{"compound": "CsHf₁₂B₁₆Bi₇", "space_group": "P3m1", "method": "r²SCAN", "remark": "the magnetic order is undecided", "maximum atomic magnetic moment μ_max [Bohr magnetons]": 0.08, "saturation magnetisation μ_0M_s [T]": 0.02, "abs((N_↑ − N_↓)/(N_↑ + N_↓)) at EF [%]": 4}
{"compound": "rhombohedral LaFeO3", "space_group": "R-3c", "method": "HSE", "calculated minimum vertical gap between the valence and conduction bands [eV]": 3.73, "mass density [g/cm3]": 6.69, "E_hull (compound itself excluded from the hull) [meV/atom]": 8, "measured": "LaFeO3 (orthorhombic perovskite, Pbnm setting, Pnma): density 6.656 g/cm³ (X-ray density)"}
{"compound": "Ti₃Ru₃AlBi", "space_group": "I-4m2", "method": "r²SCAN", "mass density [g/cm3]": 7.82, "E_hull (compound itself excluded from the hull) [meV/atom]": 100, "cohesion energy [eV/atom]": 5.47, "density of states at the Fermi level [per eV per atom]": 0.27}
{"compound": "Zn₂Be₈PoTe₉", "space_group": "P1", "method": "HSE06 with spin-orbit coupling", "calculated energy gap [eV]": 2.22}
{"compound": "LaPd₂Ga₃", "space_group": "P6/mmm", "system": "(10-10)-oriented surface", "method": "the study of adsorption in HSE06 (starting from r2SCAN's structures)", "DFT-HSE06 adsorption energy of atomic hydrogen [eV]": -0.48, "HSE06 adsorption energy of CO [eV]": -0.71, "difference in adsorption energy (H minus CO) at the HSE06 level [eV]": 0.23}
{"compound": "Zr₁₂Si₈SeS₃", "space_group": "P-1", "method": "r²SCAN", "magnetization M [μB per atom]": 0.00}
{"compound": "Y₇AlW₈O₃₂", "space_group": "Fmmm", "method": "r2SCAN+U", "remark": "the magnetic order is undecided", "maximum atomic magnetic moment μ_max [Bohr magnetons]": 0.44, "saturation magnetisation μ_0M_s [T]": 0.08, "energy gain of the FM state over the most stable alternative spin configuration [meV per magnetic atom]": -1}
{"compound": "Ti₃Os₅Ge₂", "space_group": "I4/m", "system": "(120)-oriented surface", "method": "r²SCAN", "WF [eV]": 4.62}